* Al3PAs2 (P3m1), +1.5% biaxial strain in the (11-20) plane, other dimensions held: PBE harmonic average of the effective mass of holes over crystal directions 0.275 m₀, E(ε) − E(0) 5.321 meV/atom, mean in-plane stress σ_∥ (positive = tensile) 2.487 GPa
* rutile GeO2 (P42/mnm), +2% uniaxial strain along [100], other dimensions held: PBEsol E(ε) − E(0) 2.940 meV/atom, applied uniaxial stress (σ > 0 for tension) 5.549 GPa